{"compound": "KTaO3", "space_group": "Pm-3m", "system": "started as P4mm", "method": "BEEF-vdW", "remark": "doubtful: the cell's symmetry or starting geometry may have kept it from a lower structure", "energy relative to the Pm-3m structure [meV/atom]": 0.00}